Within r2SCAN+rVV10, tetragonal LaBa4S5 (No. 87) is found to have a N_5d(E_F) of Ba in states/(eV·Ba atom) of 0.41, a N_5d(E_F) of La in states/(eV·La atom) of 0.65, a N_4f(E_F) of La in states/(eV·La atom) of 0.096 and a N_3p(E_F) of S in states/(eV·S atom) of 0.028.
Within r2SCAN meta-GGA, tetragonal AlCu2Zr3 (No. 123) is found to have a N_4d(E_F) of Zr in states/(eV·Zr atom) of 0.96, a N_3d(E_F) of Cu in states/(eV·Cu atom) of 0.12 and a N_3p(E_F) of Al in states/(eV·Al atom) of 0.11.
monoclinic Sn3GaBa3 (No. 12) was studied in r2SCAN meta-GGA, where its N_5d(E_F) of Ba in states/(eV·Ba atom) equals 0.35, its N_4s(E_F) of Ga in states/(eV·Ga atom) equals 0.046, its N_4p(E_F) of Ga in states/(eV·Ga atom) equals 0.18, its N_5s(E_F) of Sn in states/(eV·Sn atom) equals 0.019 and its N_5p(E_F) of Sn in states/(eV·Sn atom) equals 0.24.
Within r2SCAN meta-GGA, orthorhombic Rh5WZr6 (No. 71) is found to have a N_4d(E_F) of Zr in states/(eV·Zr atom) of 0.65, a N_5d(E_F) of W in states/(eV·W atom) of 0.35 and a N_4d(E_F) of Rh in states/(eV·Rh atom) of 0.65.